Computed values

Compound  Symmetry  Case  Theory  Surface energy [J/m2]
TaGa3  I4/mmm  (001) surface  r2SCAN meta-GGA  1.4
GaZrSe  Pnma  (103) surface  r2SCAN+rVV10  0.9
tetragonal LaNb₃Mo(001) surface  P4/nmm, no. 129  -  DFT (PBE)  0.5
monoclinic HfZr₂(51-1) surface  C2/m, no. 12  -  r2SCAN meta-GGA  1.9